Simulation summary

monoclinic gallium sesquioxide, Fe dopant on a Ga site, octahedral Ga site, charge +2, 3 unpaired electrons by r²SCAN => d(Fe–O) for the 2 closest O atoms 1.82 Å, Fe–O bond-stretching force constant (2 nearest O neighbours) 9.4 eV/Å², Fe–O distance (3rd nearest O atom) 1.85 Å, spring constant for stretching between iron and the 3rd closest oxygen atom 7.6 eV/Å², 4th shortest Fe–O interatomic distance 1.92 Å, Fe–O stretching force constant for the 4th nearest O atom 4.9 eV/Å²